With rSCAN, we obtain for Ag3Zn (Pm-3m, cubic) a mean Fermi velocity of 12.55 10⁵ m/s.

Calculations on Mg2PCl (P-6m2, hexagonal) with PET-OMat-S (machine-learned potential) yield a lowest optical phonon at the zone centre (negative if imaginary) of 96.57 cm⁻¹.